Computed values

Crystal  Case  Theory  Remark  Result
isolated neutral Rh–Ba diatomic system  lowest electronic state found, interaction energy divided by the bare nuclear Coulomb repulsion  scalar-relativistic r2SCAN  not checked against measurements  screening function of the repulsive pair potential at 0.8 Å 0.0149; screening function of the repulsive pair potential at 0.9 Å 0.0106; screening function of the repulsive pair potential at 1 Å 0.00732; screening function of the repulsive pair potential at 1.1 Å 0.00496; screening function of the repulsive pair potential at 1.2 Å 0.00331; screening function of the repulsive pair potential at 1.3 Å 0.00218
isolated neutral Co–Mo diatomic system  lowest electronic state found, interaction energy divided by the bare nuclear Coulomb repulsion  scalar-relativistic r2SCAN  not checked against measurements; r2SCAN's free Co atom has a configuration that isn't the lowest in CCSD(T)  screening function of the repulsive pair potential at 0.9 Å 0.00943; screening function of the repulsive pair potential at 1 Å 0.00617; screening function of the repulsive pair potential at 1.1 Å 0.00400; screening function of the repulsive pair potential at 1.2 Å 0.00252; screening function of the repulsive pair potential at 1.3 Å 0.00153; screening function of the repulsive pair potential at 1.4 Å 0.000886
isolated neutral He–Y diatomic system  lowest electronic state found, interaction energy divided by the bare nuclear Coulomb repulsion  scalar-relativistic r2SCAN  not checked against measurements  screening function of the repulsive pair potential at 1.3 Å 0.00847; screening function of the repulsive pair potential at 1.4 Å 0.00612; screening function of the repulsive pair potential at 1.5 Å 0.00440; screening function of the repulsive pair potential at 1.6 Å 0.00316; screening function of the repulsive pair potential at 1.8 Å 0.00169; screening function of the repulsive pair potential at 2 Å 0.00102
an isolated pair of neutral In and Ba atoms  lowest electronic state found, the interaction energy over the bare nuclei's repulsion  scalar-relativistic r2SCAN  not checked against measurements  screening function of the repulsive pair potential at 0.8 Å 0.0153; screening function of the repulsive pair potential at 0.9 Å 0.0109; screening function of the repulsive pair potential at 1 Å 0.00770; screening function of the repulsive pair potential at 1.1 Å 0.00551; screening function of the repulsive pair potential at 1.2 Å 0.00401; screening function of the repulsive pair potential at 1.3 Å 0.00298
isolated neutral Kr–Mo diatomic system  lowest electronic state found, interaction energy divided by the bare nuclear Coulomb repulsion  scalar-relativistic r2SCAN  not checked against measurements  screening function of the repulsive pair potential at 0.3 Å 0.130; screening function of the repulsive pair potential at 0.35 Å 0.101; screening function of the repulsive pair potential at 0.4 Å 0.0810; screening function of the repulsive pair potential at 0.45 Å 0.0664; screening function of the repulsive pair potential at 0.5 Å 0.0528; screening function of the repulsive pair potential at 0.6 Å 0.0343
isolated neutral Co–Sb diatomic system  lowest electronic state found, interaction energy divided by the bare nuclear Coulomb repulsion  scalar-relativistic r2SCAN  not checked against measurements; r2SCAN's free Co atom has a configuration that isn't the lowest in CCSD(T)  screening function of the repulsive pair potential at 1 Å 0.00801; screening function of the repulsive pair potential at 1.1 Å 0.00551; screening function of the repulsive pair potential at 1.2 Å 0.00378; screening function of the repulsive pair potential at 1.3 Å 0.00262; screening function of the repulsive pair potential at 1.4 Å 0.00179; screening function of the repulsive pair potential at 1.5 Å 0.00117
isolated neutral Sc–Lu diatomic system  lowest electronic state found, interaction energy divided by the bare nuclear Coulomb repulsion  scalar-relativistic r2SCAN  not checked against measurements  screening function of the repulsive pair potential at 2.2 Å -2.3e-05; screening function of the repulsive pair potential at 2.4 Å -0.000109
isolated neutral In–Os diatomic system  lowest electronic state found, interaction energy divided by the bare nuclear Coulomb repulsion  scalar-relativistic r2SCAN  not checked against measurements  screening function of the repulsive pair potential at 0.9 Å 0.00757; screening function of the repulsive pair potential at 1 Å 0.00529
isolated neutral K–Ru diatomic system  lowest electronic state found, interaction energy divided by the bare nuclear Coulomb repulsion  scalar-relativistic r2SCAN  not checked against measurements  screening function of the repulsive pair potential at 0.6 Å 0.0427; screening function of the repulsive pair potential at 0.7 Å 0.0299; screening function of the repulsive pair potential at 0.8 Å 0.0203; screening function of the repulsive pair potential at 0.9 Å 0.0137; screening function of the repulsive pair potential at 1 Å 0.00941; screening function of the repulsive pair potential at 1.1 Å 0.00660
isolated neutral V–Ag diatomic system  lowest electronic state found, interaction energy divided by the bare nuclear Coulomb repulsion  scalar-relativistic r2SCAN  not checked against measurements  screening function of the repulsive pair potential at 0.6 Å 0.0388; screening function of the repulsive pair potential at 0.7 Å 0.0252; screening function of the repulsive pair potential at 0.8 Å 0.0168
an isolated pair of neutral Al and Xe atoms  lowest electronic state found, the interaction energy over the bare nuclei's repulsion  scalar-relativistic r2SCAN  not checked against measurements  screening function of the repulsive pair potential at 3.25 Å 6.15e-06; screening function of the repulsive pair potential at 3.5 Å -7.12e-06
an isolated pair of neutral Tc and Rh atoms  lowest electronic state found, the interaction energy over the bare nuclei's repulsion  scalar-relativistic r2SCAN  not checked against measurements  screening function of the repulsive pair potential at 0.7 Å 0.0234; screening function of the repulsive pair potential at 0.8 Å 0.0155; screening function of the repulsive pair potential at 0.9 Å 0.0101
isolated neutral Re–Pb diatomic system  lowest electronic state found, interaction energy divided by the bare nuclear Coulomb repulsion  scalar-relativistic r2SCAN  not checked against measurements; lacks spin-orbit coupling, which matters here  screening function of the repulsive pair potential at 2 Å 6e-05; screening function of the repulsive pair potential at 2.2 Å -2.15e-05; screening function of the repulsive pair potential at 2.4 Å -5.84e-05
isolated neutral Ne–Mn diatomic system  lowest electronic state found, interaction energy divided by the bare nuclear Coulomb repulsion  scalar-relativistic r2SCAN  not checked against measurements  screening function of the repulsive pair potential at 0.9 Å 0.0179; screening function of the repulsive pair potential at 1 Å 0.0128; screening function of the repulsive pair potential at 1.1 Å 0.00901; screening function of the repulsive pair potential at 1.2 Å 0.00630; screening function of the repulsive pair potential at 1.3 Å 0.00448; screening function of the repulsive pair potential at 1.4 Å 0.00307
isolated neutral Zn–Pd diatomic system  lowest electronic state found, interaction energy divided by the bare nuclear Coulomb repulsion  scalar-relativistic r2SCAN  not checked against measurements  screening function of the repulsive pair potential at 2.2 Å -0.000155
isolated neutral Na–Te diatomic system  lowest electronic state found, interaction energy divided by the bare nuclear Coulomb repulsion  scalar-relativistic r2SCAN  not checked against measurements; the basis may hold a barely bound electron too tightly  screening function of the repulsive pair potential at 0.2 Å 0.248; screening function of the repulsive pair potential at 0.4 Å 0.101
isolated neutral Mo–Ag diatomic system  lowest electronic state found, interaction energy divided by the bare nuclear Coulomb repulsion  scalar-relativistic r2SCAN  not checked against measurements  screening function of the repulsive pair potential at 0.3 Å 0.122; screening function of the repulsive pair potential at 0.35 Å 0.0978; screening function of the repulsive pair potential at 0.4 Å 0.0770; screening function of the repulsive pair potential at 0.45 Å 0.0614; screening function of the repulsive pair potential at 0.5 Å 0.0501; screening function of the repulsive pair potential at 0.6 Å 0.0344
isolated neutral H–Se diatomic system  lowest electronic state found, interaction energy divided by the bare nuclear Coulomb repulsion  scalar-relativistic r2SCAN  not checked against measurements  screening function of the repulsive pair potential at 0.25 Å 0.224; screening function of the repulsive pair potential at 0.3 Å 0.176; screening function of the repulsive pair potential at 0.35 Å 0.142; screening function of the repulsive pair potential at 0.4 Å 0.118; screening function of the repulsive pair potential at 0.45 Å 0.0984; screening function of the repulsive pair potential at 0.5 Å 0.0827
isolated neutral Sc–As diatomic system  lowest electronic state found, interaction energy divided by the bare nuclear Coulomb repulsion  scalar-relativistic r2SCAN  not checked against measurements  screening function of the repulsive pair potential at 2 Å -0.000384; screening function of the repulsive pair potential at 2.2 Å -0.000606
isolated neutral Sr–Te diatomic system  lowest electronic state found, interaction energy divided by the bare nuclear Coulomb repulsion  scalar-relativistic r2SCAN  not checked against measurements  screening function of the repulsive pair potential at 1.3 Å 0.00374; screening function of the repulsive pair potential at 1.4 Å 0.00280; screening function of the repulsive pair potential at 1.5 Å 0.00210; screening function of the repulsive pair potential at 1.6 Å 0.00156; screening function of the repulsive pair potential at 1.8 Å 0.000820; screening function of the repulsive pair potential at 2 Å 0.000332
isolated neutral Ne–Tl diatomic system  lowest electronic state found, interaction energy divided by the bare nuclear Coulomb repulsion  scalar-relativistic r2SCAN  not checked against measurements  screening function of the repulsive pair potential at 0.25 Å 0.167; screening function of the repulsive pair potential at 0.3 Å 0.129; screening function of the repulsive pair potential at 0.35 Å 0.101; screening function of the repulsive pair potential at 0.4 Å 0.0814; screening function of the repulsive pair potential at 0.45 Å 0.0659; screening function of the repulsive pair potential at 0.5 Å 0.0536
isolated neutral Sc–Os diatomic system  lowest electronic state found, interaction energy divided by the bare nuclear Coulomb repulsion  scalar-relativistic r2SCAN  not checked against measurements  screening function of the repulsive pair potential at 0.3 Å 0.118; screening function of the repulsive pair potential at 0.35 Å 0.0918; screening function of the repulsive pair potential at 0.4 Å 0.0719; screening function of the repulsive pair potential at 0.45 Å 0.0567; screening function of the repulsive pair potential at 0.5 Å 0.0453; screening function of the repulsive pair potential at 0.6 Å 0.0299
isolated neutral F–Hg diatomic system  lowest electronic state found, interaction energy divided by the bare nuclear Coulomb repulsion  scalar-relativistic r2SCAN  not checked against measurements  screening function of the repulsive pair potential at 2 Å -0.000323
isolated neutral Se–Ir diatomic system  lowest electronic state found, interaction energy divided by the bare nuclear Coulomb repulsion  scalar-relativistic r2SCAN  not checked against measurements; lacks spin-orbit coupling, which matters here  screening function of the repulsive pair potential at 1.1 Å 0.00371; screening function of the repulsive pair potential at 1.2 Å 0.00248; screening function of the repulsive pair potential at 1.3 Å 0.00161; screening function of the repulsive pair potential at 1.4 Å 0.00101; screening function of the repulsive pair potential at 1.5 Å 0.000587; screening function of the repulsive pair potential at 1.6 Å 0.000292
isolated neutral He–Ni diatomic system  lowest electronic state found, interaction energy divided by the bare nuclear Coulomb repulsion  scalar-relativistic r2SCAN  not checked against measurements  screening function of the repulsive pair potential at 0.6 Å 0.0492; screening function of the repulsive pair potential at 0.7 Å 0.0332; screening function of the repulsive pair potential at 0.8 Å 0.0220; screening function of the repulsive pair potential at 0.9 Å 0.0142; screening function of the repulsive pair potential at 1 Å 0.00906; screening function of the repulsive pair potential at 1.1 Å 0.00579
isolated neutral Rb–Xe diatomic system  lowest electronic state found, interaction energy divided by the bare nuclear Coulomb repulsion  scalar-relativistic r2SCAN  not checked against measurements  screening function of the repulsive pair potential at 0.7 Å 0.0245; screening function of the repulsive pair potential at 0.8 Å 0.0171; screening function of the repulsive pair potential at 0.9 Å 0.0124; screening function of the repulsive pair potential at 1 Å 0.00930; screening function of the repulsive pair potential at 1.1 Å 0.00715; screening function of the repulsive pair potential at 1.2 Å 0.00554
isolated neutral Ba–La diatomic system  lowest electronic state found, interaction energy divided by the bare nuclear Coulomb repulsion  scalar-relativistic r2SCAN  not checked against measurements  screening function of the repulsive pair potential at 0.8 Å 0.0138; screening function of the repulsive pair potential at 0.9 Å 0.00995; screening function of the repulsive pair potential at 1 Å 0.00736; screening function of the repulsive pair potential at 1.1 Å 0.00560
isolated neutral Co–Hg diatomic system  lowest electronic state found, interaction energy divided by the bare nuclear Coulomb repulsion  scalar-relativistic r2SCAN  not checked against measurements; r2SCAN's free Co atom has a configuration that isn't the lowest in CCSD(T)  screening function of the repulsive pair potential at 1 Å 0.00561; screening function of the repulsive pair potential at 1.1 Å 0.00398; screening function of the repulsive pair potential at 1.2 Å 0.00283; screening function of the repulsive pair potential at 1.3 Å 0.00201; screening function of the repulsive pair potential at 1.4 Å 0.00142; screening function of the repulsive pair potential at 1.5 Å 0.000993
isolated neutral P–Y diatomic system  lowest electronic state found, interaction energy divided by the bare nuclear Coulomb repulsion  scalar-relativistic r2SCAN  not checked against measurements  screening function of the repulsive pair potential at 1.1 Å 0.00994; screening function of the repulsive pair potential at 1.2 Å 0.00699; screening function of the repulsive pair potential at 1.3 Å 0.00490; screening function of the repulsive pair potential at 1.4 Å 0.00343; screening function of the repulsive pair potential at 1.5 Å 0.00226; screening function of the repulsive pair potential at 1.6 Å 0.00140
an isolated pair of neutral Br and Cs atoms  lowest electronic state found, the interaction energy over the bare nuclei's repulsion  scalar-relativistic r2SCAN  not checked against measurements  screening function of the repulsive pair potential at 0.3 Å 0.121; screening function of the repulsive pair potential at 0.35 Å 0.0960; screening function of the repulsive pair potential at 0.4 Å 0.0756; screening function of the repulsive pair potential at 0.45 Å 0.0603; screening function of the repulsive pair potential at 0.5 Å 0.0492; screening function of the repulsive pair potential at 0.6 Å 0.0342
isolated neutral Xe–Au diatomic system  lowest electronic state found, interaction energy divided by the bare nuclear Coulomb repulsion  scalar-relativistic r2SCAN  not checked against measurements  screening function of the repulsive pair potential at 1.5 Å 0.000997; screening function of the repulsive pair potential at 1.6 Å 0.000698; screening function of the repulsive pair potential at 1.8 Å 0.000331; screening function of the repulsive pair potential at 2 Å 0.000146; screening function of the repulsive pair potential at 2.2 Å 5.74e-05; screening function of the repulsive pair potential at 2.4 Å 1.73e-05
isolated neutral Ge–Au diatomic system  lowest electronic state found, interaction energy divided by the bare nuclear Coulomb repulsion  scalar-relativistic r2SCAN  not checked against measurements  screening function of the repulsive pair potential at 0.35 Å 0.0838; screening function of the repulsive pair potential at 0.4 Å 0.0657; screening function of the repulsive pair potential at 0.45 Å 0.0522; screening function of the repulsive pair potential at 0.5 Å 0.0415; screening function of the repulsive pair potential at 0.6 Å 0.0261; screening function of the repulsive pair potential at 0.7 Å 0.0170